First-principles data

revTPSS predicts that tetragonal AsLiMn (P4/nmm) (remark: not the ground state) has a ΔE_f of -0.35 eV/atom.
SCAN+rVV10 predicts that orthorhombic InLa2Te (Cmcm) has a ΔE_f of -1.24 eV/atom.
PET-OMat-S (machine-learned potential) gives UCo2Si2 (P4/nmm) a ΔE_f of -0.62 eV/atom.
PET-OMat-S (machine-learned potential) gives ScAgSnS4 (Imma) a ΔE_f of -0.88 eV/atom.
LDA gives TaAg8 (I4/mmm) (remark: doubtful: it includes the strain energy of another functional's geometry) a ΔE_f of 0.21 eV/atom.
optB86b-vdW gives tetragonal ordered Ba0.5Ca0.5TaO3 (P4/mmm) (remark: doubtful: it includes the strain energy of another functional's geometry) a ΔE_f of -3.09 eV/atom.
PBE+U gives monoclinic GaMn3Ni2O8 (P2/c) a ΔE_f of -1.78 eV/atom.
HSE06 predicts that trigonal O8PbS2Zn (P-3) has a ΔE_f of -1.56 eV/atom.